Computed values

amorphous SiO2 with 4.1 F per nm², surface O atom (bonded to 2 Si, and to Al of the adsorbate; 0.9 Å below the adsorbate-free surface's top heavy atom) beside reacted AlMe2Cl (split into CH3AlCl (on O) and CH3 (on Si)), coverage 0.69 per nm²
functional: PBEsol ΔSCF on r²SCAN+rVV10 geometries
remark: its lab check passed, but had no case like this; one small patch, and a learned potential made the glass; the surface is metastable, as it has a lower form; other products may be lower
O 1s core-level binding energy (CLBE, from the surface's pre-adsorption vacuum level, aligned to one measured peak): 539.90 eV
E_B(O 1s) − E_B(substrate O 1s): 1.13 eV

Mo(CH3C(CH2)(CH3)N)((CH3)3CN) dissociation to Mo((CH3)3CN) + CH3C(CH2)(CH3)N (all species adsorbed on Mo(111))
functional: r²SCAN+rVV10//rev-vdW-DF2
remark: this method puts whole depositions too far uphill
reaction energy at infinite separation of the adsorbed species: 0.59 eV

clean Si(001)-2×1, band of the bend of GeH bonded to three Si (2 modes per cell) at the reacting site after the step SiH3CH3(g) → SiH2CH3* + H* (at neighbouring atoms of two dimers in one row (bare Ge and bare Ge)), 2.4 nm² cell
functional: GGA-PBEsol
remark: not checked against measurements; the product may have lower forms
IR intensity per cell with the field normal to the surface: 0.0 km/mol

Ru(0001), with a quarter layer of O in hcp hollows (2×2), O atom (in C5CrO5; bonded to C; one of 3 alike) of reacted Cr(CO)6 (split into C5CrO5 (on Ru) and CO (on Ru)), coverage 0.99 per nm²
functional: r²SCAN on r²SCAN+rVV10 geometries
remark: other products may be lower
Bader effective charge of oxygen in the ground state: -1.12 e
Bader charge on O in the core-hole state, including the charge of the hole: -0.71 e
increase in the adsorbate's Bader electron population with the core hole (an overestimate of the charge transfer): 0.88
highest minus lowest initial-state O 1s core-level shift (CLS) among like atoms: 0.20 eV

surface reaction cyclo[C(CH2CH3)(SiCl2)CHCHCHCH](ads) → EtCp(ads) + SiCl2(ads) on Ru/Si-terminated RuSi(110) (CsCl structure)
functional: rev-vdW-DF2
remark: not checked against measurements
reaction energy at infinite separation of the adsorbed species: 0.01 eV

H at an interstitial site in low-density amorphous InGaZnO4, ρ = 4.75 g cm⁻³, averaged over 6 sites surrounded by 1 Ga
functional: HSE
remark: a learned potential made the glass; not checked against measurements; in r2SCAN it would probably ionise first at some sites
smallest activation energy for an elementary H jump between metal cations, charge state -1: 0.85 eV

gaseous Nb(OH)⁺, cation of: hydroxoniobium
functional: ωB97M-V//ωB97X-D3(BJ)
2S+1 (ground state): 4

amorphous Si3N4 with 4.3 NH2 and 4.3 NH per nm², reaction C6H4N3* + H2O → benzotriazole + OH* at a full inhibitor layer of benzotriazole (bound by benzotriazole + NH2* → C6H4N3* + NH3; 3.4 per nm²), 1.16 nm² cell
functional: HSE06-D3(BJ)//r²SCAN+rVV10
remark: r2SCAN+rVV10 missed its lab check on layers' densities and losses; its edge-sharing tetrahedra may be unusually reactive; one patch of a glass that a learned potential made; the slab has a lower form
reaction energy with the products still adsorbed, referenced to the separated reactants: -0.65 eV
overall energy change of reaction from isolated reactants to isolated products: -0.17 eV
E_des of the gaseous product: 0.49 eV

(-111)-oriented monoclinic HfO2 after surface hydroxylation (2.3 × 10¹⁴ terminal and 2.3 × 10¹⁴ bridging OH groups/cm²), surface O atom (bonded to 3 Hf, and to Hf of the adsorbate; 1.0 Å below the adsorbate-free surface's top heavy atom) beside the adsorbed product of the step O-H* + O-Hf(OMe)3* → (O)2Hf(OMe)2* + MeOH (earlier: Hf(OMe)4 monomer binds at O-H and loses OMe as MeOH), adsorbed at an areal density of 0.76/nm²
functional: r²SCAN on r²SCAN+rVV10 geometries
remark: the product may have lower forms
Bader effective charge of oxygen in the ground state: -1.36 e
Bader charge on O in the core-hole state, including the charge of the hole: -0.82 e

aqueous reaction Si(NHSiH3)2F-NHSiH3 + HF2⁻ (Si–N scission, SiN_x cluster model), with 3 extra explicit water molecules and 1 M etchant, via an associative route
functional: PBE0-D3(BJ)/SMD//B3LYP-D4
remark: this method missed its lab check
relative Gibbs energy of the pre-reactive complex (25 °C, separated reactants as zero): 21.5 kJ/mol
Gibbs energy of activation Δ‡G for TS1 measured from the isolated reactants (formation of the Si-F bond, 25 °C): 45.7 kJ/mol
ΔG(INT1, adduct) at 25 °C relative to separated reactants: 20.4 kJ/mol
Gibbs free energy of TS2 (2 H transfers) relative to the separated reactants at 25 °C: 33.4 kJ/mol
ΔG(separated reactants → adduct Int2) at 25 °C: 7.3 kJ/mol
TS3 free energy vs. free reactants (Si-N bond rupture, 25 °C): 22.7 kJ/mol

rock-salt YSe (space group Fm-3m), r2SCAN-optimized geometry
functional: HSE
remark: the lattice has imaginary phonons at 295 K in one or more functionals
ρλ at constant λ: 10.8 ×10⁻¹⁶ Ω m²

amorphous gallium-zinc oxide (5:1 Ga:Zn), Zn atom (bonded to 4 O; 3.95 Å from the defect) at an O vacancy holding two H (charge 0; as two H on metals; the missing O was bonded to 2 Ga and 2 Zn; nearest metals Zn at 1.8 Å, Ga at 2.0 Å, Ga at 2.1 Å, Zn at 2.3 Å and Ga at 3.3 Å)
functional: LAK on r²SCAN geometries
remark: such values missed their lab check; a learned potential made the glass
⁶⁷Zn NMR quadrupolar coupling parameter C_Q: -13.4 MHz

the reaction SiCl2I* → SiCl2* + I* on Si-terminated C49-TiSi2(021) (axes a < c < b)
functional: RPBE//rev-vdW-DF2
remark: not checked against measurements; the surface itself rearranges; a bond is so stretched that an adsorbate may be little more than its pieces
reaction energy at infinite separation of the adsorbed species: -1.01 eV

bare RuAl(110), surface Ru atom (bonded to 6 Al and 4 Ru, and to C of the adsorbate; 0.1 Å above the adsorbate-free surface's top heavy atom; one of 2 alike) beside intact adsorbed RuCp2, coverage 1.00 per nm²
functional: PBEsol ΔSCF on r²SCAN+rVV10 geometries
remark: its lab check passed, but had no case like this; at best metastable, as a reacted form is lower
E_B(Ru 3d5/2) − E_B(substrate Ru 3d5/2): 0.00 eV

Si-doped antipolar o-ZrO2 (Pbca) with Si on 3.12% of cation sites and 1.56% of O sites vacant without charge compensation, 0 GPa, Zr31SiO63 quasirandom supercell, single configuration
functional: LDA
remark: not checked against measurements
shortest cell edge in the pseudocubic setting: 4.980 angstrom
intermediate pseudocubic lattice parameter: 5.041 angstrom
largest pseudocubic lattice parameter: 5.212 angstrom

aqueous cleavage of the Si-C bond of Si(OH)3-C2H5 (a cluster model of a low-k film, as made or after a plasma) by water, 3 further explicit waters, in pure water, dissociative path
functional: ωB97M-V/SMD//B3LYP-D4
remark: this method missed its lab check
electronic energy of the reactant complex relative to the isolated reactants: -40.6 kJ/mol
electronic energy of the first transition state relative to the separated reactants (Si-C breaks and 3 H transfers): 157.5 kJ/mol
electronic energy of the intermediate relative to the separated reactants (with the bond broken and nothing in its place): 77.2 kJ/mol
product complex (PC) electronic energy relative to infinitely separated reactants: -127.3 kJ/mol

lone silver (Ag) atom on free-standing pristine graphene, lattice stretched 4% in both in-plane directions
functional: rev-vdW-DF2 on r²SCAN+rVV10 geometries
remark: the same calculation in r2SCAN+rVV10 missed its lab check
binding energy at the global-minimum site with respect to the free atom, positive if bound: 0.18 eV
penetration transition-state energy vs. free atom: 9.52 eV

amorphous phase of In-Ga-Zn-O with 1:3:2 cation stoichiometry, O atom (bonded to 2 Ga and 1 Zn; 3.61 Å from the defect) at interstitial H (charge -1; as H on metal; nearest metals Ga at 1.5 Å, Zn at 2.6 Å, Ga at 3.0 Å, Ga at 3.0 Å and Ga at 3.1 Å)
functional: HSE06 on r²SCAN geometries
remark: such values missed their lab check; a learned potential made the glass; usually not the lowest form at this charge
C_Q(¹⁷O): 5.07 MHz

a free-standing (-111) film of 2 cation layers cut from monoclinic (P21/c) ZrO2, bare
functional: r²SCAN+rVV10
remark: this method missed its lab check
bulk-referenced out-of-plane strain between cation planes 1 and 2 (labeled from the surface, two-face average): 0.8 %

reaction Ti(N(CH3)2)2(NH3)Cl2* → Ti(N(CH3)2)2(HCl)(NH2)Cl* on N/Ti-terminated TiN(100)
functional: r²SCAN+rVV10//rev-vdW-DF2
remark: this method puts whole depositions too far uphill
reaction energy at infinite separation of the adsorbed species: 1.51 eV

[In(H2O)6]³⁺(aq) + C2H4NO2⁻(aq) ⇌ [In(C2H4NO2)(H2O)4]²⁺(aq) + 2 H2O, ligand, in any protonation state: glycinate
functional: ωB97M-V/SMD//B3LYP-D4 with 12 explicit outer waters plus a DLPNO-CCSD(T) correction found without them
remark: the same calculation in ωB97M-V/SMD missed its lab check; the method's mean absolute error on like measurements is 2.3 log units
log10 of the association constant at 25 °C: 10.9